Computed values

Task: estimate the HSE06 hybrid DFT result for TaTi3V6W2 (space group R3m).
Answer: electronic density of states near the Fermi level (within about 0.4 eV) 1.199 states/eV per atom and E_mix (ref. Ta2V3W and Ti2V3W, both R-3m) 5.899 meV per atom

Task: estimate the HSE06 hybrid DFT result for VTa4NbC6 (space group P-3m1, trigonal).
Answer: electronic density of states near the Fermi level (within about 0.4 eV) 0.284 states/eV per atom

Q: What does MGGAC give for a neutral interstitial boron atom (B_i) in V2Pd2C (space group R-3m, rhombohedral) (supercell size: 35 atoms)?
A: The electronic density of states near the Fermi level (within about 0.4 eV) is 0.805 states/eV per atom.

Task: estimate the HSE06 hybrid DFT result for a chlorine dopant on a tellurium site (Cl_Te) in Ti5Te4 (space group I4/m, tetragonal) (1 of 12 replaced).
Answer: electronic density of states near the Fermi level (within about 0.4 eV) 0.569 states/eV per atom